Calculated properties

Calculations on PbCu2O2 (C2/c) with r2SCAN meta-GGA yield a bandgap pressure coefficient αP of -46.5 meV/GPa, a calculated volume deformation potential of the band gap aV of 2.47 eV, a calculated V(∂Eg^dir/∂V) of 1.22 eV and a bulk modulus of 53.2 GPa.

Calculations on ordered Hg₀.₅Zn₀.₅Te (R3m) with r²SCAN+rVV10 yield a bandgap pressure coefficient αP of 68.4 meV/GPa, a calculated volume deformation potential of the band gap aV of -3.21 eV, a calculated V(∂Eg^dir/∂V) of -3.21 eV and a bulk modulus of 46.9 GPa.

Calculations on Cs1 O8 Te3 Y1 (R-3) with r2SCAN meta-GGA yield a bandgap pressure coefficient αP of -12.5 meV/GPa, a calculated volume deformation potential of the band gap aV of 0.60 eV, a calculated V(∂Eg^dir/∂V) of 0.69 eV and a bulk modulus of 48.0 GPa.

Calculations on Ni1 O6 Si2 Sr1 (C2/c) with r²SCAN+U yield a bandgap pressure coefficient αP of 28.5 meV/GPa, a calculated volume deformation potential of the band gap aV of -3.63 eV, a calculated V(∂Eg^dir/∂V) of -3.62 eV, a logarithmic derivative of the magnetic moment with respect to volume of -0.01 and a bulk modulus of 127 GPa.

With r2SCAN meta-GGA, we obtain for Ba4 F14 Zn3 (P-62m) a bandgap pressure coefficient αP of 35.2 meV/GPa, a calculated volume deformation potential of the band gap aV of -2.47 eV, a calculated V(∂Eg^dir/∂V) of -2.55 eV and a bulk modulus of 70.4 GPa.

Calculations on Bi3 S6 Y1 (P2₁/m) with r²SCAN+rVV10 yield a bandgap pressure coefficient αP of -11.2 meV/GPa, a calculated volume deformation potential of the band gap aV of 0.52 eV and a bulk modulus of 46.3 GPa.

Calculations on C10H14ClNO3 (P21) with r²SCAN+rVV10 yield a bandgap pressure coefficient αP of -80.0 meV/GPa, a calculated volume deformation potential of the band gap aV of 1.04 eV, a calculated V(∂Eg^dir/∂V) of 1.14 eV and a bulk modulus of 13.0 GPa.

With r²SCAN+U, we obtain for tavorite-type LiFe(SO₄)F a bandgap pressure coefficient αP of -12.7 meV/GPa, a calculated volume deformation potential of the band gap aV of 0.73 eV, a calculated V(∂Eg^dir/∂V) of 0.66 eV, a logarithmic derivative of the magnetic moment with respect to volume of 0.02 and a bulk modulus of 57.7 GPa.